{"formula": "AlZr", "sg": "Cmcm, No. 63", "case": "one extra Zr atom, having taken the site of one Al, which it pushed off", "xc": "PBEsol + defect scattering theory", "remark": "not checked against measurements; less reliable, as a host atom has left its site; may depend on the cell's size; another form may be the real one", "Tr(Δρ0)/(3c) (c → 0) [μΩ cm per at.%]": 62.2}
{"formula": "bare In0.5Ga0.5As(110)", "case": "Cl atom (bonded to Cl) of intact adsorbed Cl2, coverage 0.69 per nm²", "xc": "r2SCAN on r2SCAN+rVV10 geometries", "remark": "the alloy is an ordered stand-in; at best metastable, as a reacted form is lower; less sure, as electrons probably drifted into a level that the hole pulls down", "QTAIM charge of Cl in the presence of the core hole, including the hole's charge [e]": 0.08, "extra electrons in the adsorbate's Bader volumes with the core hole relative to the ground state (overestimate of charge transfer)": 0.71}
{"formula": "rhombohedral perovskite lanthanum aluminate", "case": "aluminum vacancy (VAl), net spin 2 μB at charge +1 and 1 μB at charge 0, in a metastable form at charge 0", "xc": "HSE06", "remark": "the same atoms are lower as another defect; such values missed their lab check", "Franck–Condon relaxation energy in charge state +1 after a vertical transition from charge state 0 [eV]": 0.96, "HR factor, q = +1, starting at the q = 0 geometry": 31, "accepting-mode phonon energy ħΩ for charge state +1, along the +1/0 configuration coordinate [meV]": 24, "Franck–Condon relaxation energy in charge state 0 after a vertical transition from charge state +1 [eV]": 1.56, "HR factor, q = 0, starting at the q = +1 geometry": 49, "accepting-mode phonon energy ħΩ for charge state 0, along the +1/0 configuration coordinate [meV]": 28}
{"formula": "corundum (alumina)", "case": "hydrogen–silicon complex (H_i–Si_Al), net spin 0 μB at charge 0 and 1 μB at charge -1", "xc": "r2SCAN", "remark": "such energies were too low in their lab check", "vertical photoionisation energy for electron release from charge state -1 [eV]": 3.26, "vertical emission energy for radiative hole capture at charge state -1 [eV]": 3.90}
{"formula": "interstitial H in amorphous In-Si-Zn oxide (In:Si:Zn = 3:1:2)", "case": "charge -1, with H bonded to In at 1.69 Å, and 2.51 Å from the nearest O", "xc": "r2SCAN", "remark": "a learned potential made the glass; this method's wavenumbers just missed their lab check", "highest harmonic vibrational frequency of H [cm^-1]": 1891, "net Bader charge of H [e]": -0.29}
{"formula": "SiHCl3(ads) → SiHCl2(ads) + Cl(ads) on RhSi(011) (MnP structure, b < a < c), Si termination, Si precoverage 12.6 nm⁻²", "case": "1.58 nm² cell", "xc": "RPBE//rev-vdW-DF2", "remark": "the search may have missed a lower arrangement of the layer; the saddle is mainly another motion than the bond's breaking; the reactant is unbound in this method, so this means little", "forward barrier Ea,fwd, referenced to the adsorbed reactant [eV]": 0.76}
{"formula": "silicon-I", "case": "hydrogen–palladium complex (H_i–Pd_Si), in its lowest form at each charge", "xc": "HSE06", "remark": "the spin is unsure", "lowest of the three principal elastic dipole components, charge -1, Fermi level pinned to the VBM (positive = lattice dilation) [eV]": -10.7, "intermediate principal value of the elastic dipole tensor (positive = expansive) for charge state -1, Fermi level at the VBM [eV]": 3.0, "P_max(q = -1, EF = E_VBM), largest eigenvalue of the elastic dipole tensor (positive = expansion) [eV]": 7.3}
{"formula": "palladium", "sg": "Fm-3m, No. 225", "case": "phosphorus interstitial (P_i), most stable site, P next to 6 Pd, P taken from P2 gas", "xc": "PBEsol on rescaled r2SCAN geometries", "remark": "not checked against measurements; run without spin, though r2SCAN would give the crystal moments", "E_sol (no ZPE) [eV]": -2.20, "solution energy with zero-point vibrational energy (ZPVE) evaluated at the r2SCAN level [eV]": -2.14}